Computed values

[r2SCAN meta-GGA] a-InGaZnO₄ at a low density of 4.75 g/cm³, In atom (bonded to 5 O; 3.80 Å from the defect) at an O vacancy holding one H (charge -1; as H on metal; the missing O was bonded to 1 In, 1 Ga and 1 Zn; nearest metals Zn at 1.6 Å, Ga at 2.0 Å, In at 2.5 Å, Ga at 3.2 Å and Zn at 3.7 Å) (remark: such values missed their lab check, which had only other elements; a learned potential made the glass; metals trap two of the electrons, and in HSE06 such forms are almost never as stable as charge +1): quadrupole coupling constant C_Q of ¹¹⁵In = 252 MHz, asymmetry ηQ of the quadrupole coupling tensor = 0.43
[LAK on r2SCAN geometries] amorphous In-Ga-Zn-O (In:Ga:Zn = 3:1:2), In atom (bonded to 6 O; 2.77 Å from the defect) at interstitial H (charge -1; as a hydroxyl; nearest metals In at 2.7 Å, In at 2.8 Å, In at 2.8 Å, Ga at 2.9 Å and Zn at 3.3 Å) (remark: such values missed their lab check, which had only other elements; a learned potential made the glass; it may ionize in a larger cell; metals trap two of the electrons, and in HSE06 such forms are almost never as stable as charge +1): quadrupole coupling constant C_Q of ¹¹⁵In = 158 MHz
[r2SCAN meta-GGA] amorphous In₂O₃, In atom (bonded to 5 O at 2.03 to 2.24 Å), defect-free, melt-quenched sample 2 (remark: such values missed their lab check, which had only other elements; a learned potential made the glass): quadrupole coupling constant C_Q of ¹¹⁵In = -172 MHz, asymmetry ηQ of the quadrupole coupling tensor = 0.36
[r2SCAN meta-GGA] amorphous In-Ga-Zn-O (In:Ga:Zn = 2:1:1), In atom (bonded to 5 O; to 6 O without the defect; 2.31 Å from the defect) at an O vacancy (charge 0; the missing O was bonded to 3 In; nearest metals In at 1.7 Å, In at 1.9 Å, In at 2.3 Å, In at 3.1 Å and Ga at 3.3 Å) (remark: such values missed their lab check, which had only other elements; a learned potential made the glass): quadrupole coupling constant C_Q of ¹¹⁵In = 179 MHz, asymmetry ηQ of the quadrupole coupling tensor = 0.33
[r2SCAN meta-GGA] amorphous In-Ga-Zn-O (In:Ga:Zn = 1:1:2), In atom (bonded to 6 O; 2.61 Å from the defect) at interstitial H (charge +1; as a hydroxyl; nearest metals Zn at 2.6 Å, In at 2.6 Å, In at 2.8 Å, Zn at 2.8 Å and Ga at 3.0 Å) (remark: such values missed their lab check, which had only other elements; a learned potential made the glass): quadrupole coupling constant C_Q of ¹¹⁵In = 127 MHz, asymmetry ηQ of the quadrupole coupling tensor = 0.25
[HSE06 on r2SCAN geometries] amorphous In-Ga-Zn-O (In:Ga:Zn = 4:1:1), In atom (bonded to 6 O; 3.58 Å from the defect) at interstitial H (charge -1; as H on metal; nearest metals In at 1.9 Å, In at 2.0 Å, Ga at 2.8 Å, In at 3.0 Å and In at 3.1 Å) (remark: such values missed their lab check, which had only other elements; a learned potential made the glass; usually not the lowest form at this charge): quadrupole coupling constant C_Q of ¹¹⁵In = 84 MHz